Calculated properties

With DD-PBE0 on HSE06 geometries, we obtain for Al on Ga's site next to Ti on Ga's site in β-Ga2O3 [C2/m] (charge 0, spin 1/2, on the Ga site with 6 O at a mean 2.00 Å and the Ga site with 6 O at a mean 2.00 Å, about C1 symmetry, nucleus: Ga with 4 O at 1.83 to 1.87 Å, 3.44 Å from the atom with the most spin) (remark: rough, as it's sensitive to the k-mesh; the isotropic part lacks core polarization) a gallium-69 contact hyperfine constant of 9.81 MHz and a ⁶⁹Ga anisotropic hyperfine parameter b (A∥ = a + 2b) of 0.61 MHz.
Calculations on an O atom (neighbours Zn at 1.92 Å (which has 3 O), In at 2.10 Å (5 O), Zn at 2.11 Å (5 O), In at 2.19 Å (5 O); 2.94 Å from the defect) at an O vacancy holding one H (charge +1; as H on metal; the missing O was bonded to 1 In and 3 Zn; nearest metals Zn at 1.9 Å, Zn at 1.9 Å, In at 2.4 Å, Zn at 2.8 Å and In at 3.0 Å) in amorphous In-Zn oxide (In:Zn = 1:2) with r²SCAN ΔSCF (remark: not checked against measurements; a learned potential made the glass; includes a lasting rearrangement of the glass; without the cell's charged background, about 0.2 eV higher per unit of positive charge) yield a ΔBE(O 1s) relative to the O mean in the defect-free film of 0.14 eV.
Calculations on Ta on Hf's site next to Y on Hf's site in HfZrO4 [Pc] (polar orthorhombic phase, Hf and Zr in alternate (001) planes, charge +1, spin 1/2, about C1 symmetry, nucleus: O with 2 Hf at 2.12 to 2.21 Å, 1 Zr at 2.28 Å and 1 O at 2.33 Å, with the most spin) with r²SCAN on HSE06 geometries (remark: a lower, rearranged state exists) yield an e²qQ/h for ¹⁷O of -7.69 MHz and a Voronoi spin population of the atom of 0.506 electrons.
With r²SCAN+rVV10, we obtain for the C_Se defect in α-As2Se3 (4e Wyckoff site, 2 As neighbours, mean distance 2.41 Å) a C–Se nearest-neighbour bond length for charge +2 of 1.98 angstrom and an off-center distance of the C dopant, charge state +2 of 1.89 angstrom.
Calculations on CH2NCCH* dissociating to CHCN* + CH2* on Al/Cu-terminated η2 CuAl(001) in the b < c < a axis convention with harmonic transition-state theory on r²SCAN+rVV10//rev-vdW-DF2 (remark: the same calculation in rev-vdW-DF2 missed its lab check on barriers) yield a decadic logarithm of the forward rate coefficient in s⁻¹ at 200 °C of 1.5, a decadic logarithm of the forward rate coefficient in s⁻¹ at 300 °C of 3.8, a decadic logarithm of the forward rate coefficient in s⁻¹ at 400 °C of 5.4, a log10 of the reverse rate coefficient in s⁻¹ per surface site at 300 °C, for unit coverages of the reacting species of -0.4 and a log₁₀ of the surface reaction probability per collision from the gas phase at 300 °C of 0.0.
Calculations on N2H4 on OH/H-terminated Ge(100)-(2×1), one of each per dimer, with the OH groups all on one side of the dimer row (non-dissociative adsorption, θ = 0.78 nm⁻²) with HSE06-D3//r²SCAN+rVV10 (remark: not checked against measurements) yield an adsorption energy, defined as E(adsorbate/surface) − E(surface) − E(free adsorbate) of -0.80 eV.
With ωB97M-V//ωB97X-D3(BJ), we obtain for the reactant complex of the gas-phase abstraction MoHCp(CO)3 + CH3 → MoCp(CO)3 + CH4 (doublet) (remark: not checked against measurements) an enthalpy minus the summed enthalpies of the isolated reactants, all at 298 K of -3.6 kJ/mol.
With r²SCAN ΔSCF on r²SCAN+rVV10 geometries, we obtain for an I atom (in I3Si; bonded to Si, and to Hf of the surface; one of 2 alike) of reacted SiI4 (split into I3Si (on Hf and O) and I (on Hf)) on clean monoclinic HfO2(-111) surface (surface coverage 0.76 nm⁻²) (remark: its lab check passed, but had no case like this; other products may be lower) an I 3d5/2 binding energy (referenced to the vacuum level of the adsorbate-free surface, calibrated to one measured line) of 625.97 eV.
Calculations on a cluster of 5 Al atoms on the bare TaC(100) surface (lowest-energy structure found, unreacted with the surface) with r²SCAN+rVV10 (remark: this method missed its lab check; a larger cell may hold a lower, longer shape) yield an Eb = [n E_adatom/slab − E_cluster/slab − (n − 1) E_slab]/n of 0.29 eV, an energy to remove one atom from the cluster as an isolated adatom of 0.16 eV, a formation energy per atom relative to the bulk metal of 0.10 eV, a per-atom atomisation energy of the adsorbed cluster into gas-phase atoms, leaving the clean slab of 3.64 eV and a reaction energy for dissociation into adsorbed fragments of 3 and 2 atoms of 0.12 eV.
Calculations on an In atom (with a share of the trapped electrons; neighbours O at 2.05, 2.23, 2.28, 2.41 and 2.53 Å; nearest metal In at 2.75 Å; 2.81 Å from the defect) at an O vacancy holding one H (charge -1; as H on metal; the missing O was bonded to 4 In; nearest metals In at 2.0 Å, In at 2.4 Å, Zn at 2.6 Å, In at 2.8 Å and In at 2.8 Å) in a-InGaZnO (In:Ga:Zn = 10:1:1) with LAK on r²SCAN geometries (remark: such values missed their lab check, which had only other elements; a learned potential made the glass; it may ionize in a larger cell; metals trap two of the electrons, and in HSE06 such forms are almost never as stable as charge +1; includes a lasting rearrangement of the glass) yield a ¹¹⁵In C_Q of -435 MHz and an EFG tensor asymmetry of 0.20.
Calculations on antipolar orthorhombic (Pbca) Hf0.5Zr0.5O2 with N on 1.56% of the anion sites and F on 1.56% of the anion sites (σ = 0, single SQS configuration, Hf16Zr16O62NF) with LDA (remark: not checked against measurements) yield a theoretical bandgap energy (counting any defect levels) of 3.5 eV.
Calculations on the activated complex through which NbI5 and TiCl4 exchange ligands in the gas phase to form NbClI4 and TiCl3I (step 2 of the 2-step singlet mechanism) with ωB97X-D3(BJ) yield a magnitude of ν_imag of 30 cm⁻¹, an additional inter-reactant I–Ti bond distance of 2.79 angstrom, a Mayer bond order for the additional inter-reactant I-Ti bond of 0.67 and an overall charge on the first reactant's atoms by Hirshfeld (stockholder) partitioning of 0.23 e.
Calculations on cyclo[C(CH3)(SiCl3)CHCHCHCH]* splitting into (MeCp)* and SiCl3* on ScSi(010) (Sc/Si termination, axes c < a < b) with optB88-vdW//rev-vdW-DF2 (remark: not checked against measurements) yield a reaction energy with each species adsorbed separately of -3.02 eV.
With ωB97M-V//ωB97X-D3(BJ), we obtain for the gas-phase dissociative ionization e⁻ + GaH(NMe2) → GaH + NMe2⁺ (rearranged) + 2 e⁻ (remark: not checked against measurements) a thermochemical threshold at 0 K of 7.29 eV.
Calculations on Pca2₁ HfO2 with 6.25% La on cation sites, compensated by vacancies on 1.56% of O sites ((001) layer under equibiaxial strain of +3%, one Hf30La2O63 special quasi-random cell, domain-wall-free switching through Pbcm with oxygen displaced across the cation layers) with HSE06 on r²SCAN+rVV10 geometries (remark: not checked against measurements) yield a ferroelectric switching barrier of 204.9 meV per formula unit.
Calculations on a single hafnium adatom at an A-type step, with its square microfacet, on Au(111) with r²SCAN+rVV10 (remark: this method missed its lab check on metal adatoms; one such structure, met by chance) yield an adsorption energy referenced to the free atom, for the incorporated or reconstructed state of -8.436 eV.
Calculations on CdS [P63mc] (wurtzite phase, under pure shear stress on the (0001) plane in the [2-1-10] direction) with r2SCAN yield an ε⊥ (normal to the slip plane) at shear strain γ = 1.4% of 0.0 %, an ε⊥ (normal to the slip plane) at shear strain γ = 3.5% of 0.0 %, an ε⊥ (normal to the slip plane) at shear strain γ = 7% of 0.0 %, an ε⊥ (normal to the slip plane) at shear strain γ = 10.5% of 0.0 %, an ε⊥ (normal to the slip plane) at shear strain γ = 14% of 0.0 % and an ε⊥ (normal to the slip plane) at shear strain γ = 17.5% of 0.0 %.
Calculations on the (N_O–Ge_Y) defect complex in cubic Y2O3 [Ia-3] (charge -1, spin 1/2, on the Y site with 6 O at a mean 2.28 Å, about C1 symmetry, nucleus: Ge with 1 N at 1.82 Å and 2 O at 1.91 to 1.95 Å, part of the defect and with the most spin) with r²SCAN on HSE06 geometries (remark: this charge is never the stable one; the isotropic part lacks core polarization) yield a ⁷³Ge Fermi contact hyperfine interaction of -670 MHz and a ⁷³Ge axial hyperfine parameter b (defined by A∥ = a + 2b) of -18.1 MHz.
Calculations on an O atom (bonded to 1 In and 3 Zn; 2.82 Å from the defect) at an O vacancy holding one H (charge +1; as H on metal; the missing O was bonded to 2 In and 2 Zn; nearest metals Zn at 2.0 Å, Zn at 2.0 Å, In at 2.2 Å, In at 2.9 Å and Zn at 3.2 Å) in amorphous InZnO_x (In/Zn = 1/5) with LAK on r²SCAN geometries (remark: such values missed their lab check; a learned potential made the glass) yield a ¹⁷O quadrupolar coupling constant C_Q of -2.56 MHz.
Calculations on an In atom (neighbours O at 2.07, 2.20, 2.25 and 2.36 Å; H at 1.76 Å; nearest metal In at 3.29 Å; 1.76 Å from the defect) at an O vacancy holding two H (charge 0; as two H on metals; the missing O was bonded to 3 In and 1 Zn; nearest metals In at 2.0 Å, Zn at 2.3 Å, In at 2.5 Å, In at 2.5 Å and Zn at 2.6 Å) in a-InGaZnO (In:Ga:Zn = 2:1:3) with LAK on r²SCAN geometries (remark: such values missed their lab check, which had only other elements; a learned potential made the glass) yield a ¹¹⁵In C_Q of -458 MHz and an EFG tensor asymmetry of 0.07.
With r2SCAN, we obtain for wurtzite AlN with Ga on 16.7% of the cation sites and Lu on 16.7% of the cation sites (stress-free, one quasi-random Al32Ga8Lu8N48 cell, uniform polarization reversal through the layered hexagonal structure) (remark: not checked against measurements) a ferroelectric switching barrier of 247.3 meV per formula unit, an end-point energy difference of the switching path (final minus initial) at fixed dopant arrangement of 0.4 meV per formula unit and a half the switched polarization along c of 122.6 μC/cm².
Calculations on planar-constrained hexagonal h-AlN with 16.7% of the cations replaced by Mg and 16.7% by Hf (in-plane cell vectors of the wurtzite phase's (0001) plane scaled by +2% biaxial strain, one special quasi-random Al32Mg8Hf8N48 cell) with LDA (remark: not checked against measurements) yield a unit-cell edge length a of 3.283 angstrom and a unit-cell edge c of 4.364 angstrom.
Calculations on H2O2/HF-mediated oxidation of the Ge-Ge bond of Ge(GeH3)2(OH)-GeH3 (cluster model for Ge) in water (+3 explicit H2O, [preassociated etchant] = 1 M, stepwise oxidation) with r²SCAN-D4/SMD//B3LYP-D4 (remark: this method missed its lab check; no saddle was found, so a constrained structure stands in for it) yield a Gibbs energy of activation for TS1 measured from the separated reactants (Ge-O formation and H transfer, 25 °C) of 56.3 kJ/mol.
With ωB97M-V/C-PCM//B3LYP-D4, we obtain for aqueous-phase scission of the germanium–oxygen bond in Ge(OH)F2-OGe(OH)3 (a molecular model for GeO2) by HCl (3 additional explicit water molecules, 1 M preassociated etchant, alternative associative pathway, not the lowest path found) (remark: this method missed its lab check) a Gibbs free energy barrier at 25 °C (largest rise from the reactants or any preceding minimum) of 27.2 kJ/mol.